We ran PBEsol on Nb at the fcc Ir Σ5 (310)[001] symmetric tilt GB (one solute atom per 0.94 nm²) (remark: the same calculation in r2SCAN missed its lab check) and found that its energy change on moving the solute from a substitutional site in bulk Ir to the most stable segregation site is -0.32 eV.